Simulation summary

Within r²SCAN, an O atom (bonded to 1 In and 3 Zn; 2.79 Å from the defect) at an O vacancy holding two H (charge 0; as two H on metals; the missing O was bonded to 2 In and 1 Zn; nearest metals Zn at 1.8 Å, In at 1.9 Å, In at 2.4 Å, In at 3.1 Å and Zn at 3.6 Å) in indium zinc oxide (amorphous, 1 In per 2 Zn) (remark: not checked against measurements; a learned potential made the glass; with the core hole its sign may differ) is found to have an initial-state O 1s core-level binding energy shift relative to the O average in the defect-free film of -0.50 eV and an initial-state O 1s core-level binding energy shift relative to the same atom in the defect-free structure of 0.01 eV.

Within r²SCAN, an O atom (bonded to 2 In and 1 Ga; 3.48 Å from the defect) at an O vacancy (charge 0; the missing O was bonded to 2 Ga and 1 Zn; nearest metals Ga at 1.5 Å, Ga at 1.6 Å, Zn at 2.2 Å, Zn at 3.6 Å and Zn at 3.6 Å) in amorphous In-Ga-Zn oxide (In:Ga:Zn = 1:4:1) (remark: not checked against measurements; a learned potential made the glass; with the core hole its sign may differ) is found to have an initial-state O 1s core-level binding energy shift relative to the O average in the defect-free film of 0.29 eV and an initial-state O 1s core-level binding energy shift relative to the same atom in the defect-free structure of 0.06 eV.

Within r²SCAN, an O atom (bonded to 2 In and 2 Ga; 2.73 Å from the defect) at an O vacancy holding one H (charge -1; as H on metal; the missing O was bonded to 3 Ga; nearest metals Ga at 1.7 Å, Ga at 2.0 Å, Ga at 2.2 Å, Ga at 3.0 Å and Zn at 3.3 Å) in amorphous InGaZnO4 cooled from the melt at 3 K/ps (remark: not checked against measurements; a learned potential made the glass; metals trap two of the electrons, and in HSE06 such forms are almost never as stable as charge +1; without the cell's charged background, about 0.2 eV higher per unit of positive charge; with the core hole its sign may differ) is found to have an initial-state O 1s core-level binding energy shift relative to the O average in the defect-free film of -0.24 eV and an initial-state O 1s core-level binding energy shift relative to the same atom in the defect-free structure of 0.23 eV.

Within r²SCAN, an O atom (bonded to 3 Ga; 3.92 Å from the defect) at interstitial H (charge +1; as a hydroxyl; nearest metals Ga at 2.3 Å, Ga at 2.4 Å, Ga at 2.7 Å, Ga at 2.9 Å and Ga at 3.0 Å) in amorphous Ga-Zn oxide (Ga:Zn = 5:1) (remark: not checked against measurements; a learned potential made the glass; without the cell's charged background, about 0.2 eV higher per unit of positive charge; with the core hole its sign may differ) is found to have an initial-state O 1s core-level binding energy shift relative to the O average in the defect-free film of -0.11 eV and an initial-state O 1s core-level binding energy shift relative to the same atom in the defect-free structure of 0.03 eV.